Calculated properties

monoclinic HfO2, Cu_Hf, charge -1, spin 1, about C1 symmetry, nucleus: O with 3 Hf at 2.13 to 2.22 Å and 1 Cu at 2.15 Å, 2.15 Å from the atom with the most spin by DFT-HSE06 (remark: the ground state is unsure) -> isotropic ¹⁷O HFCC -17.6 MHz, ¹⁷O axial hyperfine parameter b with A∥ = a + 2b -8.83 MHz, ¹⁷O quadrupole coupling constant -1.95 MHz, quadrupole asymmetry parameter 0.25, N↑ − N↓ in the atom's Voronoi cell 0.103 electrons, s-orbital spin population in the atom's PAW sphere 0.005 electrons
alpha-quartz SiO2 in P3221, interstitial Cu, charge +2, spin 1/2, about C1 symmetry, nucleus: O with 2 Si at 1.65 to 1.67 Å and 1 Cu at 2.23 Å, 2.23 Å from the atom with the most spin by r2SCAN on HSE06 geometries (remark: in a test radical the isotropic part was over 25% off the all-electron value) -> isotropic ¹⁷O HFCC -26.0 MHz, ¹⁷O axial hyperfine parameter b with A∥ = a + 2b -9.22 MHz